r2SCAN+rVV10 run on Ba₆BiSc(BO₃)₆(112̄0) slab (No. 148) (remark: about 2.1 eV more on a face of like energy) finished: ionization energy (IE) calculated with a semilocal XC functional = 3.41 eV, electron affinity χ from a semilocal functional = -0.95 eV